wurtzite GaN, fluorine-phosphorus pair (F_i–P_N), charge 0, spin 1/2, about Cs symmetry, nucleus: Ga with 3 N at 1.94 Å and 1 P at 2.25 Å, 2.25 Å from the atom with the most spin, mean of 2 alike
functional: HSE06 hybrid DFT
remark: this charge is never the stable one; the isotropic part lacks core polarization
isotropic ⁶⁹Ga hyperfine coupling a: -12.0 MHz
axial ⁶⁹Ga hyperfine coupling b (A∥ = a + 2b): 2.76 MHz

180° domain wall on the (11-20) plane in wurtzite Al0.833Mg0.083Ti0.083N, (11-20) armchair IDB, one 240-site random-alloy cell
functional: r²SCAN on r²SCAN+rVV10 geometries
remark: not checked against measurements
wall energy: 262 mJ/m²
mean barrier for the wall to move one step, held flat: 239 mJ/m²

[Ni(C2H8N2)(H2O)4]²⁺ complex in water, octahedral, triplet, ligand bound by 2 amine N; ligand, in any protonation state: ethylenediamine
functional: B3LYP-D4/C-PCM with 12 explicit outer waters
mean bond length from Ni to the ligand's amine N: 2.091 Å
mean bond length from Ni to water: 2.136 Å
number of hydrogen bonds donated to the outer waters: 9
number of hydrogen bonds accepted from the outer waters: 3

ZrO2 (Pca2₁) doped with Ti at 12.5% of the cation sublattice, (001) film, equibiaxial strain -2%, one SQS realization, cell contents Zr28Ti4O64
functional: r²SCAN+rVV10
mean Bader charge of Ti: 2.35 e
mean Bader charge of Zr: 2.68 e
mean Bader charge of O: -1.32 e

the reaction Al(N(CH3)2)2Cl* → Al(N(CH3)2)2* + Cl* on Al/Ir-terminated IrAl(110)
functional: RPBE//rev-vdW-DF2
activation barrier from the adsorbed reactant: 0.72 eV
energy of the transition state relative to the gas-phase reactant: -0.61 eV

In-Ga-Zn oxide (amorphous, 4:2:3 metal atomic ratio), In atom (neighbours O at 2.02, 2.13, 2.17, 2.26 and 2.31 Å; H at 1.92 Å; nearest metal Ga at 3.10 Å; 1.92 Å from the defect) at an O vacancy holding one H (charge +1; as H on metal; the missing O was bonded to 3 In and 1 Zn; nearest metals In at 2.1 Å, In at 2.3 Å, Zn at 2.3 Å, In at 2.4 Å and Zn at 3.2 Å)
functional: HSE06 ΔSCF on r²SCAN geometries
remark: not checked against measurements; a learned potential made the glass; without the cell's charged background, about 0.2 eV higher per unit of positive charge
core-level In 3d binding-energy shift (relative to its element's mean in the defect-free film): -0.04 eV

an O vacancy near the interface of SiO2 on 4H-SiC(1-100), 5.5 Å into the amorphous SiO2 from interface 2, at a site bonded to 2 Si
functional: TASK
remark: one site in one model; shallow levels aren't counted
stable charge with the Fermi level at the VBM of 4H-SiC: 2 e
stable charge with the Fermi level at the CBM of 4H-SiC: 0.00 e

gas-phase dissociative ionization e⁻ + In(CH2tBu)Cl2 → InCl2⁺ + CH2tBu + 2 e⁻
functional: ωB97M-V//ωB97X-D3(BJ)
remark: not checked against measurements
thermochemical threshold energy at 0 K: 10.79 eV

bare m-ZrO2(-111) surface, Cl atom (bonded to Mo, and to Zr of the surface; one of 2 alike) of intact adsorbed MoO2Cl2, 0.75 nm⁻² coverage
functional: HSE06 ΔSCF on r²SCAN+rVV10 geometries
remark: not checked against measurements; at best metastable, as a reacted form is lower
core-level Cl 2p3/2 binding-energy shift (relative to Cl bonded to Mo in gaseous MoO2Cl2): -2.91 eV

organosilicate glass (SiCOH) with CH3/Si = 2/3 (Si27C18O45H54 model), reaction Si-CH3 + HBr → Si-Br + CH4 of one molecule with one Si-CH3 bond, at one 1.85 Å bond picked for a low product, with the attacked Si bonded to 3 O and 1 C, and the leaving C to 3 H and 1 Si at angles of 111°, 111° and 111° to the bond, in the product
functional: r²SCAN+rVV10
remark: the glass is a bond-switching model
Bader charge of the attacked Si: 3.16 e
Bader charge of the molecule's Br: -0.72 e

amorphous SiCN:H with a hydrogen content of 39 at.% (simulation cell Si36N22C28H54), reaction Si-H + HCl → Si-Cl + H2 of one molecule with one Si-H bond, at one 1.5 Å bond picked for a low product, with the attacked Si bonded to 1 H, 1 N and 2 C, and the leaving H to 1 Si
functional: r²SCAN on r²SCAN+rVV10 geometries
remark: not checked against measurements; the glass is a bond-switching model
energy of the molecule beside the bond before it reacts (relative to the free gas and the empty glass): -0.17 eV

H-covered AlN(000-1), reaction H(g) + H* → H2(g) (abstraction by a radical) at a surface N atom, H on three top atoms in four, 1.00 nm² cell
functional: r²SCAN+rVV10
Bader charge of the reacting N atom at the transition state: -1.86 e

one Pt atom on a free-standing graphene membrane from which one C atom has been removed
functional: rev-vdW-DF2 on r²SCAN+rVV10 geometries
remark: not checked against measurements; leaving the opening costs more
barrier to pass through the sheet from where it lands: 3.23 eV

pristine Cu2O(111), ordered monolayer of the phosphonic acid C11H25O3P (R-PO(OH)2 → RPO3H* + H*, R = undecyl, H* on a surface anion), packing density 4.84 molecules/nm², 3 per supercell
functional: r²SCAN+rVV10 on rev-vdW-DF2 geometries
remark: this kind of calculation missed its lab check; such changes were mostly too negative; a non-stoichiometric surface may be more stable; not every molecule is bonded to the surface; protons moved, so the layer isn't quite the equation's product; includes a rearrangement of the surface
change in work function on coating (the step in the vacuum level, with no band bending): -1.05 eV

indium gallium oxide (amorphous, 1 In per 2 Ga), O atom (bonded to 1 In and 2 Ga; 3.16 Å from the defect) at an O vacancy holding one H (charge +1; as H on metal; the missing O was bonded to 1 In and 3 Ga; nearest metals Ga at 2.1 Å, Ga at 2.1 Å, In at 2.2 Å, Ga at 2.4 Å and Ga at 3.2 Å)
functional: r2SCAN meta-GGA
remark: not checked against measurements; a learned potential made the glass; without the cell's charged background, about 0.2 eV higher per unit of positive charge; with the core hole its sign may differ
initial-state O 1s binding-energy shift (relative to its element's mean in the defect-free film): 0.27 eV
initial-state O 1s binding-energy shift (relative to the same atom without the defect): 0.10 eV

180° domain wall of (010) orientation in HfO2 in its polar orthorhombic Pca2_1 structure, tetragonal arrangement kept, polar layers translated by half a lattice period, biaxial strain +1% across the polar direction
functional: DFT (PBEsol)
remark: not checked against measurements
wall energy: 344.2 mJ/m²
barrier for the whole wall to move one step (with oxygen staying in its cation tetrahedron): 34.3 mJ/m²
change in polarization across the wall (with oxygen staying in its cation tetrahedron): 102.0 μC/cm²

4H-SiC in P63mc, Zn on Si's site, 4H polytype, charge +1, spin 3/2, on the hexagonal site of Si, about C3v symmetry, nucleus: Si with 4 C at 1.87 to 1.89 Å, 1.87 Å from the atom with the most spin, mean of 3 alike
functional: HSE06 hybrid DFT
remark: the isotropic part lacks core polarization
isotropic ²⁹Si hyperfine coupling a: 7.69 MHz
axial ²⁹Si hyperfine coupling b (A∥ = a + 2b): -0.53 MHz

In-Ga-Zn oxide (amorphous, 3:2:1 metal atomic ratio), In atom (bonded to 6 O; 3.83 Å from the defect) at an O vacancy holding one H (charge +1; as H on metal; the missing O was bonded to 2 In and 2 Ga; nearest metals In at 2.0 Å, Ga at 2.3 Å, In at 2.3 Å, Ga at 2.4 Å and In at 2.9 Å)
functional: LAK on r²SCAN geometries
remark: such values missed their lab check, which had only other elements; a learned potential made the glass; the sign means little, as η is near 1
quadrupole coupling C_Q of ¹¹⁵In: -334 MHz

gallium zinc oxide (amorphous, 1 Ga per 1 Zn), O atom (bonded to 3 Ga at 1.82 to 1.88 Å), pristine, quenched model 2
functional: HSE06 on r²SCAN geometries
remark: such values missed their lab check; a learned potential made the glass
quadrupole coupling C_Q of ¹⁷O: 6.33 MHz

Si0.5Ge0.5(100), with OH on each dimer's Si and H on its Ge, on alternate sides of the row, after replacing 1.6 OH per nm² by Cl, reaction OH(surface) + 1/2 Cl2(g) → Cl(surface) + 1/2 O2(g) + 1/2 H2(g), cell area 1.23 nm²
functional: r²SCAN+rVV10
remark: this method missed its lab check on metals; one random arrangement of the alloy
mean reaction energy (from zero up to this coverage): 1.29 eV

an O vacancy near the interface of amorphous HfO2 on amorphous Al2O3, 0.1 Å into the amorphous Al2O3 from interface 1, total charge 0, reaction: the O vacancy + H2 → 2 H on its cations
functional: r2SCAN meta-GGA
remark: one path at one site in one model; not checked against measurements
energy of the initial state relative to the neutral site alone and H2 in the gas: -0.29 eV
energy of the final state relative to the neutral site alone and H2 in the gas: -1.48 eV

p(2×2) asymmetric-dimer phase of bare Si(100), band of the Si-N stretch of N bonded to two C and Si (mixed with the motion of the slab's own bonds; symmetric N-C stretch of CH3 bonded to N; one mode per cell) at the reacting site after the step SiMe3(NMe2) → SiMe3* + NMe2*, simulation cell of 1.2 nm²
functional: rev-vdW-DF2
remark: the product may have lower forms
mean length of the stretching bonds: 1.744 Å

B2H6 adsorbed on a freestanding graphene sheet, molecularly adsorbed at 0.77 per nm²
functional: r²SCAN+rVV10
deformation energy of the surface: 0.00 eV
deformation energy of the adsorbate: 0.00 eV
interaction energy of the deformed adsorbate and surface: -0.24 eV
nonlocal dispersion term of the adsorption energy: -0.15 eV

α-Al2O3 in R-3c, hydrogen-zirconium pair (H_i–Zr_Al), charge -2, C3 symmetry, local vibrational mode: the 2nd highest of 2, a bend or wag of H across its bonds to Al and Zr, 2-fold degenerate
functional: r2SCAN meta-GGA
harmonic wavenumber: 1151 cm-1

bare W(110), reaction [C6H4N3]H* + HfCp(NMe2)3 → [C6H4N3]Hf(C5H5)(NMe2)2* + HNMe2 (HfCp(NMe2)3 = (cyclopentadienyl)tris(dimethylamido)hafnium) at a full inhibitor layer of benzotriazole (bound by benzotriazole → C6H5N3*; 2.0 per nm²), 1.48 nm² cell
functional: rev-vdW-DF2//r²SCAN+rVV10
remark: not checked against measurements; a spectator ligand has slipped on or left its metal; from a constrained structure, not a true saddle
transition-state energy (relative to the separated reactants): 0.19 eV
activation barrier (from the adsorbed state): 1.23 eV

ZnO (wurtzite), Mg content 33.3% of cation sites, film orientation (0001), +1% biaxial strain, single quasi-random Zn32Mg16O48 supercell, lowest unconstrained path located for switching 48 formula units
functional: r²SCAN+rVV10
volume per cation site (at the transition state): 23.89 Å³
c/a ratio (at the transition state): 1.576
computed band gap (at the transition state): 2.0 eV

Al in place of one Si atom 2.1 Å below the Sc-terminated ScSi(010) surface, axes c < a < b
functional: r²SCAN+rVV10 on rescaled rev-vdW-DF2 geometries
remark: the same calculation in rev-vdW-DF2 missed its lab check on pure metals; run without spin, though it may be magnetic; reference state: run without spin, though it may be magnetic
segregation energy (from the like site 5.4 Å deep, negative if this site is favored): -0.12 eV

W2C in P-31m, aluminum substitutional on tungsten (Al_W)
functional: RPBE on r²SCAN geometries
remark: not checked against measurements
solution energy (against bulk Al and bulk W): 0.21 eV

In-Ga-Zn oxide (amorphous, 1:3:2 metal atomic ratio), O atom (neighbours Ga at 1.82 Å (which has 4 O), Zn at 1.87 Å (4 O), Ga at 1.88 Å (3 O); 3.06 Å from the defect) at an O vacancy (charge 0; the missing O was bonded to 3 Ga; nearest metals Ga at 1.4 Å, Ga at 1.7 Å, Ga at 1.9 Å, Zn at 3.5 Å and Zn at 3.5 Å)
functional: r²SCAN with half a core hole
remark: such values missed their lab check; a learned potential made the glass
shift of the onset of the O K-edge absorption (relative to the same atom without the defect): -0.76 eV
shift of the centroid of the O K-edge absorption (relative to the same atom without the defect): -0.01 eV

thermal atomic layer deposition of CoSi2 on the silicon-terminated (111) surface of CoSi2 from Co(TMEDA)Cl2 followed by Si2H6, doses: 10 Pa for 2 s then 100 Pa for 10 s, with 5 s purges, tmeda: tetramethylethylenediamine
functional: a mean-field microkinetic model on rev-vdW-DF2 (worse than guessing on published processes)
remark: this model missed its lab check; growth from the precursor alone may be false; the precursor already loosens a ligand as it lands; the model has no sink for the precursor's carbon, so any that stays limits growth; no sign that the precursor is stable; some by-products' volatility is assumed; saturation is unsure, as dense layers rebuild the surface; the precursor may go on decomposing, so the real window may end far lower; a dose's limit may be the assumed depth at some temperatures
highest temperature of the ALD window (scanned from 50 to 400 °C): 400 °C

bare copper(111), methanethiol adsorbed, supercell area of 0.88 nm²
functional: RPBE//r²SCAN+rVV10
remark: not checked against measurements
molecular adsorption energy (negative if bound): -0.01 eV

GaN (space group P63mc) with 1.39% Se occupancy of the N sites (6.1×10²⁰ Se atoms per cm³), non-SOC calculation, ordered array of neutral impurities, host at its undoped r2SCAN lattice constants
functional: LAK on r²SCAN geometries
remark: the same calculation in HSE06 missed its lab check
computed change in the band gap on doping (between the host-like band edges): -0.004 eV